| Crystal | Space group | System | Theory | Surface energy per unit area [J/m2] |
|---|---|---|---|---|
| trigonal Li3Ca2PN4 | P-3m1 | (20-21) facet | DFT (r2SCAN) | 0.6 |
| monoclinic NiRhP6 | C2/m | (110) facet | DFT (r2SCAN) | 1.1 |
| rhombohedral perovskite BiAlO3 | - | (01-12) facet | DFT (r2SCAN) | 0.9 |
| orthorhombic Hf2SnSi | Pmma | (001) facet | DFT (r2SCAN) | 0.6 |
| hexagonal CsTbS2 | P6_3/mmc | (0001) facet | r2SCAN+rVV10 | 0.6 |
| monoclinic CaNdSc4O8 | P2_1/c | (10-1) facet | DFT (r2SCAN) | 1.2 |
| orthorhombic In2SiSe4 | I222 | (013) facet | r2SCAN+rVV10 | 0.3 |
| Hf4ZnGa11 | P4mm | (113) surface | DFT (r2SCAN) | 1.3 |